DFT results

Ti3Co2Al3 (space group P-62m), (10-10) surface, 5.8 Å film | PBEsol | workfunction: 4.1 eV
TiRh5Ga4 (space group P4/mmm), (110) surface, 6.2 Å film | HSE12s | workfunction: 4.7 eV
tetragonal MnNi2(001) surface (space group I4_1/amd, no. 141), slab thickness = 5.4 Å | LDA | workfunction: 5.0 eV
U2Co2Sn (space group P4/mbm), (100) surface, 10.8 Å film | PBEsol+SOC | workfunction: 3.4 eV
TiIrCoAl (space group P4mm), (110) surface, 4.3 Å film | PBEsol | workfunction: 4.7 eV
orthorhombic Ir5Pt(010) surface (space group Cmmm, no. 65), slab thickness = 17.3 Å | r²SCAN | workfunction: 5.7 eV
NbIr2Cu, (100) slab, approximately 8 Å in thickness, {110}-oriented in the parent tetragonal frame, silver in place of the outermost copper | vdW-DF3-opt1 | workfunction: 4.9 eV
tetragonal Ti5In2Bi(100) surface (space group I4/mmm, no. 139), slab thickness = 8.4 Å | r2SCAN+rVV10 | workfunction: 4.2 eV